DFT results

[DFT-LDA] Hf2Zr2Ti3N7 in R3m, +1.5% biaxial strain in the (0001) plane: lattice parameter a = 3.142 Å, lattice parameter c = 52.11 Å, density = 8.735 g/cm3, ⟨dNN⟩ = 2.183 Å, min. Zr–1NN distance = 2.241 Å, maximum first-shell bond length around zirconium = 2.254 Å
[r²SCAN+rVV10] Sc₂Ge₂Te₅ in #164: lattice parameter a = 4.171 Å, lattice parameter c = 17.08 Å, density = 5.633 g/cm3, ⟨dNN⟩ = 2.908 Å, min. Sc–1NN distance = 2.840 Å, maximum first-shell bond length around scandium = 3.077 Å
[GGA-PBEsol] Zn₂SSe in #156, -2.25% uniaxial strain along [0001]: lattice parameter a = 3.904 Å, lattice parameter c = 6.236 Å, density = 4.878 g/cm3, ⟨dNN⟩ = 2.340 Å, min. Se–1NN distance = 2.406 Å, maximum first-shell bond length around selenium = 2.425 Å
[GGA-PBEsol] EuIn₂SiGe in #107: lattice parameter a = 4.325 Å, lattice parameter c = 12.44 Å, density = 6.886 g/cm3, ⟨dNN⟩ = 2.750 Å
[GGA-PBEsol] Co₂PtNi₂ in #166, +1.6% biaxial strain in the (0001) plane: lattice parameter a = 2.612 Å, lattice parameter c = 30.24 Å, density = 12.00 g/cm3, ⟨dNN⟩ = 2.461 Å, min. Pt–1NN distance = 2.612 Å, maximum first-shell bond length around platinum = 2.634 Å
[GGA-PBE] MnFe4Co3 in Cmm2, -1.5% biaxial strain in the (001) plane: lattice parameter a = 2.768 Å, lattice constant b = 3.974 Å, lattice parameter c = 16.25 Å, density = 8.451 g/cm3, ⟨dNN⟩ = 2.422 Å, min. Fe–1NN distance = 2.422 Å
[GGA-PBEsol] PbPdCo₂O₄ in #10, -0.75% uniaxial strain along [010]: lattice parameter a = 4.886 Å, lattice constant b = 2.893 Å, lattice parameter c = 6.560 Å, density = 9.149 g/cm3, ⟨dNN⟩ = 1.971 Å, min. O–1NN distance = 1.850 Å
[r²SCAN] NiCu₃ in #65: lattice parameter a = 2.665 Å, lattice constant b = 4.099 Å, lattice parameter c = 8.213 Å, density = 9.229 g/cm3, ⟨dNN⟩ = 2.430 Å, min. Ni–1NN distance = 2.425 Å
[GGA-PBEsol] Ag₆AsPO₈ in #195, at 12 GPa: lattice parameter a = 5.850 Å, density = 7.307 g/cm3, ⟨dNN⟩ = 1.856 Å, min. P–1NN distance = 1.550 Å, maximum first-shell bond length around phosphorus = 1.550 Å, ΔV/V = -9.326 %
[GGA-PBEsol] NaAlI₄ (sodium aluminum iodide), 2D form: lattice parameter a = 4.089 Å, lattice constant b = 7.701 Å, ⟨dNN⟩ = 2.804 Å, z_max − z_min of the atomic positions = 3.239 Å
[PBE+D3(BJ)] Sn₄S₇Se in #156, +1.5% uniaxial strain along [0001]: lattice parameter a = 3.684 Å, lattice parameter c = 23.72 Å, density = 4.636 g/cm3, ⟨dNN⟩ = 2.597 Å, min. Se–1NN distance = 2.687 Å, maximum first-shell bond length around selenium = 2.687 Å
[GGA-PBE] RhGe (rhodium monogermanide) in #221: lattice parameter a = 3.083 Å, density = 9.949 g/cm3, ⟨dNN⟩ = 2.670 Å, min. Rh–1NN distance = 2.670 Å, maximum first-shell bond length around rhodium = 2.670 Å [lab value: RhGe (Pnma): density = 9.7 g/cm³ (calculated from X-ray cell)]
[GGA-PBEsol] Ti₂SiGe in #12: lattice parameter a = 4.365 Å, lattice constant b = 3.639 Å, lattice parameter c = 7.523 Å, density = 5.478 g/cm3, ⟨dNN⟩ = 2.593 Å, cell angle beta (conventional cell) = 94.83 deg
[r²SCAN+D3(BJ)] GeS₂ (germanium disulphide) in #72, -1.2% biaxial strain in the (001) plane: lattice parameter a = 5.868 Å, lattice constant b = 8.809 Å, lattice parameter c = 5.857 Å, density = 3.000 g/cm3, ⟨dNN⟩ = 2.226 Å, min. Ge–1NN distance = 2.226 Å [lab value: unstrained GeS2 (orthorhombic, Fdd2): density = 2.94 g/cm³ (287 K)]
[r²SCAN] NbSi₂C₃ in #119: lattice parameter a = 3.166 Å, lattice parameter c = 13.96 Å, density = 4.393 g/cm3, ⟨dNN⟩ = 1.934 Å, min. C–1NN distance = 1.901 Å, maximum first-shell bond length around carbon = 2.083 Å
[GGA-PBE] cubic PbVO3 in Pm-3m, spins ferromagnetic: lattice parameter a = 3.899 Å, density = 8.577 g/cm3, ⟨dNN⟩ = 2.111 Å
[GGA-PBEsol] SrTaTe₃ in #194: lattice parameter a = 7.626 Å, lattice parameter c = 5.973 Å, density = 7.192 g/cm3, ⟨dNN⟩ = 2.963 Å
[rev-vdW-DF2] SnZrMoSe6 in P3m1: lattice parameter a = 3.673 Å, lattice parameter c = 18.25 Å, density = 6.072 g/cm3, ⟨dNN⟩ = 2.661 Å
[GGA-PBE] NiWNb₂Mo₄ in #123, +0.5% biaxial strain in the (001) plane: lattice parameter a = 4.507 Å, lattice parameter c = 6.275 Å, density = 10.58 g/cm3, ⟨dNN⟩ = 2.743 Å, min. W–1NN distance = 2.739 Å, maximum first-shell bond length around tungsten = 2.739 Å
[GGA-PBEsol] Na₃SbAs₂I₂ in #42: lattice parameter a = 10.20 Å, lattice parameter c = 7.226 Å, density = 4.162 g/cm3, ⟨dNN⟩ = 2.880 Å
[PBE+D3(BJ)] K₂SrH₂Cl₂ in #123, at 4 GPa: lattice parameter a = 4.353 Å, lattice parameter c = 8.742 Å, density = 2.393 g/cm3, ⟨dNN⟩ = 2.620 Å, ⟨dNN⟩ (Cl site, 10-fold coordination) = 3.258 Å
[GGA-PBE] TiNbSi₄ in #22, -3.6% biaxial strain in the (010) plane: lattice parameter a = 4.649 Å, lattice constant b = 8.443 Å, lattice parameter c = 8.314 Å, density = 5.153 g/cm3, ⟨dNN⟩ = 2.465 Å, min. Si–1NN distance = 2.445 Å
[r²SCAN] TaW3Mo2 in Amm2: lattice parameter a = 3.186 Å, lattice constant b = 4.514 Å, lattice parameter c = 13.49 Å, density = 15.82 g/cm3, ⟨dNN⟩ = 2.738 Å, min. W–1NN distance = 2.725 Å
[GGA-PBE] Sc3Ni6Bi2Sb3 in Pmmn: lattice parameter a = 4.117 Å, lattice constant b = 12.38 Å, lattice parameter c = 9.983 Å
[GGA-PBEsol] SrSc2NbO6 in R32: lattice parameter a = 5.630 Å, lattice parameter c = 13.68 Å, density = 4.863 g/cm3, ⟨dNN⟩ = 2.001 Å
[GGA-PBEsol] InGaAl₂O₆ in #146, -1.5% uniaxial strain along [11-20]: lattice parameter a = 5.025 Å, lattice parameter c = 13.38 Å, density = 5.754 g/cm3, ⟨dNN⟩ = 1.902 Å, min. Al–1NN distance = 1.858 Å, maximum first-shell bond length around aluminum = 2.003 Å
[GGA-PBE] Ba₂TiSnO₆ in #25: lattice parameter a = 4.098 Å, lattice constant b = 8.140 Å, lattice parameter c = 4.179 Å, density = 6.399 g/cm3, ⟨dNN⟩ = 2.147 Å, min. Ti–1NN distance = 1.816 Å
[GGA-PBE] La2Co2AlAs in P4mm: lattice parameter a = 4.215 Å, lattice parameter c = 7.118 Å, density = 6.535 g/cm3, ⟨dNN⟩ = 2.631 Å
[r²SCAN] SnSi₅C₄Ge₂ in #8, +1.5% biaxial strain in the (010) plane: lattice parameter a = 18.00 Å, lattice constant b = 3.387 Å, lattice parameter c = 6.073 Å, density = 4.266 g/cm3, ⟨dNN⟩ = 2.037 Å, min. Si–1NN distance = 1.873 Å
[PBE+D3(BJ)] HfTiSe₄ in #164: lattice parameter a = 3.608 Å, lattice parameter c = 11.89 Å, density = 6.714 g/cm3, ⟨dNN⟩ = 2.607 Å
[PBE+U] ScNb₂Ni₂O₉ in #36: lattice parameter a = 25.18 Å, lattice constant b = 5.186 Å, lattice parameter c = 5.431 Å
[DFT-LDA] TiTaGe₂Si₂ in #22, +1.6% biaxial strain in the (001) plane: lattice parameter a = 4.908 Å, lattice constant b = 8.477 Å, lattice parameter c = 8.610 Å, density = 7.977 g/cm3, ⟨dNN⟩ = 2.564 Å, min. Ta–1NN distance = 2.597 Å